crystal, space group, case, method, remark, result
cubic Cu, "Fm-3m, cubic", "Zr randomly substituted for Cu, concentration of 5.8 per 100 host sites", PBEsol, -, Fermi-level DOS per atom 0.38 states/(eV atom)
cubic Ir, "Fm-3m, cubic", "Hf randomly substituted for Ir, concentration of 2.9 per 100 host sites", LDA on PBEsol geometries, -, Fermi-level DOS per atom 0.87 states/(eV atom)
hexagonal Ru, "P63/mmc, hexagonal", "Ag randomly substituted for Ru, concentration of 12.0 per 100 host sites", LDA on PBEsol geometries, -, Fermi-level DOS per atom 0.88 states/(eV atom)
tetragonal Ru2Al3, "I4/mmm, tetragonal", "Ru randomly substituted for Al, 12.0 per 100 lattice sites, i.e. 20% of the Al sublattice, ferromagnetic initialization", PBEsol, "a cell changed shape, which a film might not allow", Fermi-level DOS per atom 0.52 states/(eV atom)
cubic NiAl, "Pm-3m, cubic", "Cl randomly substituted for Ni, c = 6.1/100 per lattice site, or 12% relative to Ni sites only", r2SCAN on PBEsol geometries, many defects may have changed form on relaxing, Fermi-level DOS per atom 0.32 states/(eV atom)
cubic Rh, "Fm-3m, cubic", "Pd randomly substituted for Rh, concentration of 25.0 per 100 host sites", LDA on PBEsol geometries, -, Fermi-level DOS per atom 1.5 states/(eV atom)
tetragonal Al3Ti, "I4/mmm, tetragonal", "freestanding 2.88 nm thick membrane with (101) surface orientation, made, D0₂₂ phase, N = 33 layers, Al-terminated both sides, cut at 0.87 Å above the next Al layer", PBEsol on rescaled r2SCAN geometries, -, Fermi-level DOS per atom 0.398 states/(eV atom)
cubic Mo, "Im-3m, cubic", "freestanding 1.18 nm thick membrane with (111) surface orientation, made, 13 atomic planes, ordered array of 5.8 H adatoms per nm² on the upper surface", r²SCAN, -, N(EF) per atom of the conductor 0.673 states/(eV atom)